{"formula": "amorphous ternary oxide containing indium and zinc in a mole ratio of 1 to 2", "case": "Zn atom (neighbours O at 1.95, 1.96, 1.98 and 1.99 Å; nearest metal Zn at 2.81 Å; 2.31 Å from the defect) at interstitial H (charge +1; as a hydroxyl; nearest metals Zn at 2.3 Å, Zn at 2.4 Å, Zn at 2.6 Å, Zn at 2.6 Å and Zn at 2.6 Å)", "xc": "LAK on r2SCAN geometries", "remark": "such values missed their lab check; a learned potential made the glass", "C_Q(⁶⁷Zn) [MHz]": 29.0, "EFG asymmetry parameter η": 0.11}
{"formula": "amorphous In₂O₃ (a-In₂O₃)", "case": "O atom (bonded to 4 In; 2.70 Å from the defect) at an O vacancy (charge +2; the missing O was bonded to 4 In; nearest metals In at 2.4 Å, In at 2.4 Å, In at 2.4 Å, In at 2.5 Å and In at 3.1 Å)", "xc": "HSE06 on r2SCAN geometries", "remark": "such values missed their lab check; a learned potential made the glass", "¹⁷O quadrupole coupling C_Q (eQV_zz/h) [MHz]": -3.43}